Calculated properties

Task: estimate the PBEsol result for silicon as a solute on the (111) face of cubic Co (cobalt metal) [Fm-3m, #225] (unreconstructed, with the B step (close-packed, with a triangular microfacet), on the vicinal (332) surface with terraces 11.3 Å wide, one Si per 7.3 Å of step, with Si as an adatom on the terrace, in an fcc hollow).
Answer: height h above the ideal (unrelaxed) terrace 1.69 Å and shortest silicon-cobalt distance 2.24 Å